[r2SCAN meta-GGA] W substituting for Al at the RuAl(110)/N-terminated TiN(111) coincidence interface, most stable solute position, Γ = 1/1.64 atoms/nm², 13:21 interface supercell, twisted by 11.3°, TiN lattice strained 1.7% and -1.2% (remark: an idealized interface, with no sites tried inside the TiN): shortest W-Ru distance from the solute = 2.56 Å, shortest W-Al distance from the solute = 2.94 Å, Bader charge of the W solute = 0.91 e, Voronoi volume of the W solute = 13.5 Å³